Computed values

Q: What does r2SCAN give for AuNSc3 (No. 74)?
A: The elastic stiffness constant C44 is 70.6 GPa, the elastic stiffness constant C55 is 38.2 GPa and the elastic stiffness constant C66 is 76.8 GPa.

Task: estimate the r2SCAN result for CoRhY3 (No. 11).
Answer: elastic stiffness constant C44 26.6 GPa, elastic stiffness constant C55 21.8 GPa, elastic stiffness constant C66 30.3 GPa, elastic stiffness constant C15 -2.8 GPa, elastic stiffness constant C25 1.7 GPa and elastic stiffness constant C35 -3.7 GPa

Q: What does r2SCAN give for Ca2GaNbO6 (No. 12)?
A: The elastic stiffness constant C11 is 309 GPa, the elastic stiffness constant C12 is 104 GPa, the elastic stiffness constant C13 is 132 GPa, the elastic stiffness constant C22 is 312 GPa, the elastic stiffness constant C23 is 117 GPa and the elastic stiffness constant C33 is 332 GPa.

Q: What does r2SCAN give for Ag2AlZr (No. 225)?
A: The elastic stiffness constant C11 is 134 GPa, the elastic stiffness constant C12 is 120 GPa and the elastic stiffness constant C44 is 59.2 GPa.

Task: estimate the r2SCAN result for RuRhGaGe (F-43m).
Answer: elastic stiffness constant C11 363 GPa, elastic stiffness constant C12 146 GPa and elastic stiffness constant C44 51.5 GPa

Task: estimate the r2SCAN result for Hf3O3N2 (Cm).
Answer: elastic stiffness constant C46 -0.4 GPa

Q: What does r2SCAN give for H4KLiN2O6S2 (No. 4)?
A: The elastic stiffness constant C11 is 38.5 GPa, the elastic stiffness constant C12 is 16.8 GPa, the elastic stiffness constant C13 is 14.8 GPa, the elastic stiffness constant C22 is 46.6 GPa, the elastic stiffness constant C23 is 18.6 GPa and the elastic stiffness constant C33 is 38.6 GPa.

Task: estimate the r2SCAN result for Ga2Ti3Zn4 (No. 12).
Answer: elastic stiffness constant C46 3.0 GPa

Q: What does r2SCAN give for NdCo4B (P6/mmm)?
A: The elastic stiffness constant C11 is 243 GPa, the elastic stiffness constant C12 is 115 GPa, the elastic stiffness constant C13 is 101 GPa, the elastic stiffness constant C33 is 291 GPa and the elastic stiffness constant C44 is 71.9 GPa.

Q: What does r2SCAN+U give for Tutton salt Cs2Mn(SeO4)2·6H2O?
A: The elastic stiffness constant C11 is 34.7 GPa, the elastic stiffness constant C12 is 17.3 GPa, the elastic stiffness constant C13 is 20.4 GPa, the elastic stiffness constant C22 is 38.0 GPa, the elastic stiffness constant C23 is 14.4 GPa and the elastic stiffness constant C33 is 36.7 GPa.

Task: estimate the r2SCAN result for GaGeNb4 (No. 124).
Answer: elastic stiffness constant C11 295 GPa, elastic stiffness constant C12 118 GPa, elastic stiffness constant C13 141 GPa, elastic stiffness constant C33 265 GPa, elastic stiffness constant C44 124 GPa and elastic stiffness constant C66 112 GPa

Task: estimate the r2SCAN result for Y3Zn11 (No. 71).
Answer: elastic stiffness constant C11 164 GPa, elastic stiffness constant C12 76.9 GPa, elastic stiffness constant C13 24.8 GPa, elastic stiffness constant C22 99.4 GPa, elastic stiffness constant C23 71.7 GPa and elastic stiffness constant C33 154 GPa